At the N12 level, Cl_Se in Zn₇S₄Se₃ (space group R3, no. 146) (substitution level 1/6) shows a ΔE_sub of 1.5 eV.